Within PET-OMAD-S (machine-learned potential), the (101) surface of θ-Al2Cu (I4/mcm) (5.7 Å film) is found to have a specific surface energy of 1.24 J/m^2.
Na2PbO2 (010) (P212121) (10.1 Å thin film) was studied in MACE-MPA-0+D3(BJ) (machine-learned potential), where its specific surface energy equals 0.85 J/m^2.
Within DFT (LDA), the (110) surface of PtNi3Al4 (P4/mmm) (8.2 Å film) (remark: doubtful: it includes the strain energy of another functional's geometry) is found to have a specific surface energy of 1.91 J/m^2.
Within optB88-vdW, ordered Mg0.5Zn0.5O (010) (Pmc21) (16.8 Å thin film) (remark: doubtful: it includes the strain energy of another functional's geometry) is found to have a specific surface energy of 1.65 J/m^2.
Within DFT-PBE, the (10-10) surface of wurtzite CdS (P63mc) (3.6 Å film) (remark: doubtful: it includes the strain energy of another functional's geometry) is found to have a specific surface energy of 0.24 J/m^2.
Within DFT (LDA), Ti4NbN5 (001) (Immm) (15.0 Å thin film) (remark: doubtful: it includes the strain energy of another functional's geometry) is found to have a specific surface energy of 3.19 J/m^2.
The (010) surface of Bi3SbSeTe5 (Cm) (4.3 Å film) was studied in DFT (LDA), where its specific surface energy equals 0.38 J/m^2.
The (010) surface of FeB-type TiSi (Pnma) (9.1 Å film) was studied in PET-MAD-S 1.6 (machine-learned potential), where its specific surface energy equals 2.04 J/m^2.
Within PET-OMat-S (machine-learned potential), ordered Hf0.5Ti0.5Si (010) (P21/m) (3.7 Å thin film) is found to have a specific surface energy of 1.87 J/m^2.
Ga2AlAsSb2 (010) (Imm2) (8.6 Å thin film) was studied in PBE+D3(BJ) (remark: doubtful: it includes the strain energy of another functional's geometry), where its specific surface energy equals 0.72 J/m^2.
PbSbAsO6 (11-20) (P312) (10.4 Å thin film) was studied in DFT-r2SCAN (remark: doubtful: it includes the strain energy of another functional's geometry), where its specific surface energy equals 0.94 J/m^2.
Within EAM (force field), ordered W0.25Mo0.75 (100) (C2/m) (13.3 Å thin film) is found to have a specific surface energy of 2.30 J/m^2.
The (10-10) surface of MnNiTe2 (P-3m1) (3.5 Å film) was studied in DFT-PBEsol, where its specific surface energy equals 0.58 J/m^2.
Within DFT-PBE, full-Heusler MnNi2Sn (110) (8.4 Å thin film) (remark: doubtful: it includes the strain energy of another functional's geometry) is found to have a specific surface energy of 1.15 J/m^2.
The (11-20) surface of CdHg2SeTe2 (P3m1) (6.9 Å film) was studied in DFT-PBE, where its specific surface energy equals 0.15 J/m^2.
Within DFT-r2SCAN, CoNi2Si6 (10-10) (P-3m1) (6.6 Å thin film) (remark: doubtful: it includes the strain energy of another functional's geometry) is found to have a specific surface energy of 1.81 J/m^2.
RbC8 (10-10) (P6/mmm) (8.6 Å thin film) was studied in PET-OMat-S (machine-learned potential), where its specific surface energy equals 2.47 J/m^2.
Within PET-OMat-S+D3(BJ) (machine-learned potential), the (11-20) surface of LiScS2 (R-3m) (5.5 Å film) is found to have a specific surface energy of 1.31 J/m^2.
Within DFT-PBEsol, Rh2Sn (100) (Pnma) (8.3 Å thin film) is found to have a specific surface energy of 1.74 J/m^2.
CrB-type CaSi (001) (3.9 Å thin film) was studied in revPBE+D3(BJ) (remark: doubtful: it includes the strain energy of another functional's geometry), where its specific surface energy equals 1.23 J/m^2.
L10 NiZn (110) (7.5 Å thin film) was studied in DFT-r2SCAN, where its specific surface energy equals 1.88 J/m^2.
MgCdZn2S4 (11-20) (P3m1) (3.9 Å thin film) was studied in DFT-PBE (remark: doubtful: it includes the strain energy of another functional's geometry), where its specific surface energy equals 0.38 J/m^2.
The (11-20) surface of 2H-CuScO2 (P63/mmc) (8.0 Å film) was studied in DFT-PBEsol, where its specific surface energy equals 1.12 J/m^2.
HfTi2N3 (010) (Immm) (6.5 Å thin film) was studied in PET-OMAD-S (machine-learned potential), where its specific surface energy equals 1.39 J/m^2.
Within PET-OMAD-S (machine-learned potential), TaNbCN (11-20) (R3m) (4.7 Å thin film) is found to have a specific surface energy of 3.02 J/m^2.
PtNiGeSi (010) (P21/m) (5.3 Å thin film) was studied in optB88-vdW (remark: doubtful: it includes the strain energy of another functional's geometry), where its specific surface energy equals 1.63 J/m^2.
Within PET-OMat-S (machine-learned potential), orthorhombic PdGe (010) (7.2 Å thin film) is found to have a specific surface energy of 0.96 J/m^2.
wurtzite GaSb (10-10) (P63mc) (15.2 Å thin film) was studied in DFT-PBE, where its specific surface energy equals 0.38 J/m^2.
The (001) surface of rutile MgF2 (P42/mnm) (4.6 Å film) was studied in revTPSS (remark: doubtful: it includes the strain energy of another functional's geometry), where its specific surface energy equals 1.09 J/m^2.
Within DFT-PBE, RuPdSi4 (11-20) (R-3m) (6.0 Å thin film) is found to have a specific surface energy of 1.15 J/m^2.
MgHfN2 (110) (I-42d) (6.9 Å thin film) was studied in DFT-PBE, where its specific surface energy equals 1.75 J/m^2.
The (11-20) surface of In2PSb (P3m1) (8.9 Å film) was studied in PET-MAD-S 1.6 (machine-learned potential), where its specific surface energy equals 0.40 J/m^2.